formula, symmetry, case, method, result
USbBi, #129, "+3.6% equibiaxial strain in (100), other strain components zero", PBEsol, electronic DOS in a window of about ±0.2 eV centered on the Fermi energy 2.753 states/eV per atom; spin polarization around the Fermi energy 86.46 %; max. atomic spin moment ms 2.040 Bohr magnetons; total energy per atom referenced to zero strain 32.02 meV atom⁻¹; ⟨σ∥⟩ (tension positive) 4.846 GPa
Ba3Ga2Ge2, Immm, +2.4% biaxial strain in the (001) plane, PBEsol, electronic DOS in a window of about ±0.2 eV centered on the Fermi energy 0.395 states/eV per atom; total energy per atom referenced to zero strain 7.708 meV atom⁻¹; ⟨σ∥⟩ (tension positive) 1.680 GPa
TaAu₅, #123, uniaxial strain ∥ [100]: +0.75%, PBEsol, electronic DOS in a window of about ±0.2 eV centered on the Fermi energy 0.451 states/eV per atom; total energy per atom referenced to zero strain 0.275 meV atom⁻¹; uniaxial tensile stress (negative in compression) 0.799 GPa
VRu₄Ge₃, #139, -, SCAN, electronic DOS in a window of about ±0.2 eV centered on the Fermi energy 0.294 states/eV per atom; spin polarization around the Fermi energy 62.16 %; max. atomic spin moment ms 0.905 Bohr magnetons